β-NiAl / r²SCAN+D4 / a 2.854 Å; vs measured: a = 2.88 Å (B2, kappa-iii precipitate in cast nickel-aluminium bronze)
rock-salt SnTe (space group No. 225) / rVV10 / a 6.472 Å; vs measured: a = 6.313 Å (fcc, 298 K)